Simulation summary

formula & space group & system & theory & remark & result \\
\hline
LiBC (11-20) & P6_3/mmc & 4.1 Å film & PET-OMAD-S (machine-learned potential) & - & surface formation energy 3.11 J m-2 \\
Al2PSb & P-4m2 & neutral P vacancy, 32-atom cell & PBEsol & doubtful & net spin magnetic moment per cell 0.191 Bohr magnetons; largest on-site spin moment 0.007 Bohr magnetons \\
B2 ScAg & - & Zr substituting for Sc (Zr(Sc)), 1 in 16 & r2SCAN & - & substitution energy 0.80 eV \\
Fe2Co & - & film, in (010) orientation,, about 8 Å thick ({110} on the underlying cubic axes), with Mn for the outermost Fe & PBEsol & - & WF 4.92 eV \\